hafnon (HfSiO4), Sc atom occupying a Hf lattice site (Sc_Hf), net spin 2 μB at charge +1 and 1 μB at charge 0 by HSE06 (remark: the same atoms are lower as another defect; a real capture probably passes through an excited state; from an extrapolated curve; such barriers missed their lab check, and real ones can be far lower) => classical hole-capture energy barrier from the crossing of the configuration-coordinate curves, initial charge 0 0.19 eV, activation barrier for capture of a hole at charge 0, Marcus model 0.20 eV
reaction ScCp3* → Sc(cyclo[CCHCHCHCH])Cp2* + H* on Al/Sc-terminated Al3Sc(111) precovered with 2.5 CH3CH(CH2)CH3 per nm², 2.03 nm² cell by rev-vdW-DF2 (remark: this method missed its lab check on clean surfaces' barriers; any barrier to entering the layer is left out) => transition-state energy referenced to the vapor-phase reactant -1.05 eV
Ni2Si [Pnma], vacancy-mediated Ta diffusion, on Ni's site, paired with a vacancy of Ni, axes b < a < c by r2SCAN (remark: not checked against measurements; activation energies built on it missed their lab check) => diffusion barrier along [010] 1.80 eV, upper limit on the migration energy for diffusion in all three dimensions 2.23 eV, highest saddle-point energy for solute jumps, relative to the most stable solute–vacancy pair 1.45 eV
bare 4H-SiC(11-20), intact adsorbed acetic acid, coverage 0.93 per nm² by r²SCAN on r²SCAN+rVV10 geometries (remark: at best metastable, as a reacted form is lower) => change in vacuum level on adsorption (after minus before) -0.38 eV
CrF3(01-12) at its fivefold site, reaction Cr(acac)3* → Cr vacancy + Cr(acac)3(g) at a top Cr atom (originally bonded to 5 F), 1.27 nm² cell by RPBE//r²SCAN+rVV10 (remark: not checked against measurements; a state may be metastable; crowded by its periodic images; includes a rearrangement of the surface; its electronic state is in doubt) => energy to desorb the etch product -0.25 eV
CH3CH2CH2CH3 adsorbed on Al/Cu-terminated θ-CuAl2(101) by detailed balance with unit sticking on optB88-vdW//rev-vdW-DF2 (remark: the same calculation in rev-vdW-DF2 missed its lab check on binding energies) => common logarithm of the desorption rate coefficient k_des in s⁻¹ at 200 °C 11.2, common logarithm of the desorption rate coefficient k_des in s⁻¹ at 300 °C 11.8, common logarithm of the desorption rate coefficient k_des in s⁻¹ at 400 °C 12.2
the reaction RhCl(CO)2* → RhCl(CO)* + CO* on Si-terminated MnP-type RhSi(011) (axes b < a < c) precovered with 7.6 I per nm², 1.58 nm² cell by harmonic transition-state theory on optB88-vdW//rev-vdW-DF2 (remark: the same calculation in rev-vdW-DF2 missed its lab check on clean surfaces' barriers; the layer rearranges into a higher form than its reference, and a lower one may exist; may be too fast, as any rise to the separated fragments isn't counted) => log10(k1/s⁻¹), forward step, T = 200 °C -3.6, log10(k1/s⁻¹), forward step, T = 300 °C -1.1, log10(k1/s⁻¹), forward step, T = 400 °C 0.7, log10(sr) at 300 °C, with sr the reactive sticking coefficient without blocking by the layer -6.3
amorphous SiO2 slab bearing 4.1 OH per square nanometer of surface, band of the Si-O stretch of OH bonded to Si (the lower in wavenumber of 2 such; one mode per cell) at the reacting site after the step O-H* + O-MoOCl3* → (O)2MoOCl2* + HCl (earlier: MoOCl4 binds at O-H and loses Cl as HCl), 1.5 nm² cell by PBEsol (remark: such values missed their lab check in r2SCAN+rVV10; one small patch, and a learned potential made the glass; another conformer than in r2SCAN+rVV10; the product may have lower forms) => vibrational frequency in the harmonic approximation 905 1/cm